{"compound": "Zr2IrGa8", "space_group": "P4/mmm", "method": "DFT-r2SCAN", "principal component of the electric field gradient at the iridium site [×10²¹ V/m²]": 8.44, "EFG asymmetry parameter η at the Ir site": 0.00}
{"compound": "CsCdP3O9", "space_group": "Pnma", "system": "Li at the Cd position, in the growth that favours it most", "method": "r2SCAN with HSE06 band edges", "remark": "further charges may be stable", "E_form (E_F at midgap) [eV]": 0.02}